PET-OMat-S (machine-learned potential) gives RuCo2NiSi8 (C2/m) an enthalpy of formation of -0.39 eV atom⁻¹.
r²SCAN gives ordered Zr₀.₅Hf₀.₅O₂ (I4̄m2, no. 119) an enthalpy of formation of -3.83 eV atom⁻¹.
AM05 gives VCr2N3 (R32) (on the lattice of VW2N3) a total magnetic moment per atom of 0.24 Bohr magnetons per atom.
SCAN gives AlNaTe₂ (I4/mcm, no. 140) (uniaxially strained by +4.5% along [100], zero transverse strain) an electron band mass of 0.32 m₀.